At the r²SCAN level, CaSc2Co9 in R-3m shows an electrons per atom (filled shells, Sc 3d) of 2.0, a band centre from the Fermi level (filled shells, Sc 3d) of -2.27 eV, an electrons per atom (filled shells, Co 3d) of 7.8 and a band centre from the Fermi level (filled shells, Co 3d) of -2.77 eV.
At the r²SCAN level, Y<sub>2</sub>Fe<sub>17</sub>N<sub>3</sub> in P6<sub>3</sub>/mmc, hexagonal shows an electrons per atom (filled shells, Y 4d) of 2.1, a band centre from the Fermi level (filled shells, Y 4d) of -2.65 eV, an electrons per atom (filled shells, Fe 3d) of 6.7, a band centre from the Fermi level (filled shells, Fe 3d) of -2.64 eV, an electrons per atom (filled shells, N 2p) of 4.3 and a band centre from the Fermi level (filled shells, N 2p) of -5.55 eV.
At the r2SCAN+rVV10 level, C16H17N3O2 in P-1 shows an electrons per atom (filled shells, N 2p) of 4.0 and a band centre from the valence band top (filled shells, N 2p) of -5.29 eV.
At the r²SCAN level, Rh<sub>3</sub>Ge in I4/mcm, tetragonal shows an electrons per atom (filled shells, Rh 4d) of 8.2, a band centre from the Fermi level (filled shells, Rh 4d) of -2.73 eV, an electrons per atom (filled shells, Ge 4s) of 1.4, a band centre from the Fermi level (filled shells, Ge 4s) of -9.56 eV, an electrons per atom (filled shells, Ge 4p) of 2.6 and a band centre from the Fermi level (filled shells, Ge 4p) of -4.52 eV.
According to r2SCAN+rVV10, LiPb<sub>2</sub>InBr<sub>6</sub> in R3, rhombohedral has an electrons per atom (filled shells, Pb 6s) of 2.0, a band centre from the valence band top (filled shells, Pb 6s) of -7.18 eV, an electrons per atom (filled shells, Pb 6p) of 1.4, an electrons per atom (filled shells, In 5s) of 1.9, a band centre from the valence band top (filled shells, In 5s) of -2.27 eV and an electrons per atom (filled shells, In 5p) of 0.8.
At the r2SCAN+rVV10 level, C<sub>5</sub>H<sub>4</sub>ClNO in Fdd2, orthorhombic shows an electrons per atom (filled shells, N 2p) of 3.6, a band centre from the valence band top (filled shells, N 2p) of -4.29 eV, an electrons per atom (filled shells, Cl 3p) of 5.1 and a band centre from the valence band top (filled shells, Cl 3p) of -3.19 eV.
According to r²SCAN, Sc<sub>6</sub>FeGe<sub>2</sub> in P-62m, hexagonal has an electrons per atom (filled shells, Sc 3d) of 1.8, a band centre from the Fermi level (filled shells, Sc 3d) of -1.47 eV, an electrons per atom (filled shells, Fe 3d) of 6.8, a band centre from the Fermi level (filled shells, Fe 3d) of -2.45 eV, an electrons per atom (filled shells, Ge 4s) of 1.5 and a band centre from the Fermi level (filled shells, Ge 4s) of -8.55 eV.
At the r²SCAN level, Y<sub>14</sub>Ge<sub>4</sub>O<sub>29</sub>F<sub>5</sub> in P1, triclinic shows an electrons per atom (filled shells, Y 4d) of 1.1, a band centre from the valence band top (filled shells, Y 4d) of -2.56 eV, an electrons per atom (filled shells, Ge 4s) of 0.5, a band centre from the valence band top (filled shells, Ge 4s) of -6.52 eV, an electrons per atom (filled shells, Ge 4p) of 1.0 and a band centre from the valence band top (filled shells, Ge 4p) of -3.66 eV.
According to r2SCAN+U, Ti2Si2O7 in C2/m has an electrons per atom (filled shells, Ti 3d) of 2.1, a band centre from the valence band top (filled shells, Ti 3d) of -3.05 eV, an electrons per atom (filled shells, Si 3p) of 0.9, a band centre from the valence band top (filled shells, Si 3p) of -6.80 eV, an electrons per atom (filled shells, O 2p) of 5.1 and a band centre from the valence band top (filled shells, O 2p) of -5.08 eV.
According to r2SCAN+U, rhodonite (manganese metasilicate) has an electrons per atom (filled shells, Mn 3d) of 5.2, a band centre from the valence band top (filled shells, Mn 3d) of -2.27 eV, an electrons per atom (filled shells, Si 3p) of 0.9, a band centre from the valence band top (filled shells, Si 3p) of -5.80 eV, an electrons per atom (filled shells, O 2p) of 5.2 and a band centre from the valence band top (filled shells, O 2p) of -4.13 eV.
At the r²SCAN level, UCo in I2<sub>1</sub>3, cubic shows an electrons per atom (filled shells, U 6d) of 3.0, a band centre from the Fermi level (filled shells, U 6d) of -3.03 eV, an electrons per atom (filled shells, U 5f) of 3.0, a band centre from the Fermi level (filled shells, U 5f) of -1.50 eV, an electrons per atom (filled shells, Co 3d) of 7.7 and a band centre from the Fermi level (filled shells, Co 3d) of -2.28 eV.
According to r2SCAN+U, K<sub>2</sub>CaCu<sub>6</sub>O<sub>2</sub>(AsO<sub>4</sub>)<sub>4</sub> in C2, monoclinic has an electrons per atom (filled shells, As 4p) of 1.2, a band centre from the valence band top (filled shells, As 4p) of -5.41 eV, an electrons per atom (filled shells, O 2p) of 5.1 and a band centre from the valence band top (filled shells, O 2p) of -3.24 eV.
At the r2SCAN+U level, NaMn<sub>2</sub>CrF<sub>8</sub> in Cmmm, orthorhombic shows an electrons per atom (filled shells, Mn 3d) of 5.1, a band centre from the valence band top (filled shells, Mn 3d) of -1.94 eV, an electrons per atom (filled shells, Cr 3d) of 3.8, a band centre from the valence band top (filled shells, Cr 3d) of -3.02 eV, an electrons per atom (filled shells, F 2p) of 5.7 and a band centre from the valence band top (filled shells, F 2p) of -4.56 eV.
At the r²SCAN level, BaCuSn<sub>2</sub> in Cmcm, orthorhombic shows an electrons per atom (filled shells, Sn 5p) of 3.2 and a band centre from the Fermi level (filled shells, Sn 5p) of -2.89 eV.
According to r²SCAN, Hf<sub>2</sub>CuIn in P4/mmm, tetragonal has an electrons per atom (filled shells, In 5p) of 2.3 and a band centre from the Fermi level (filled shells, In 5p) of -3.22 eV.
At the r2SCAN+rVV10 level, LaIn<sub>2</sub>Bi<sub>2</sub> in Cmcm, orthorhombic shows an electrons per atom (filled shells, La 5d) of 2.2, an electrons per atom (filled shells, La 4f) of 0.2, a band centre from the Fermi level (filled shells, La 4f) of -1.26 eV, an electrons per atom (filled shells, In 5s) of 1.3, a band centre from the Fermi level (filled shells, In 5s) of -4.56 eV and an electrons per atom (filled shells, In 5p) of 1.7.